DFT results

With SCAN+rVV10, we obtain for SiCl3 (R-3) an E_form of -1.37 eV per atom.
Calculations on AlRhF6 (R-3) with WC yield an E_form of -2.44 eV per atom.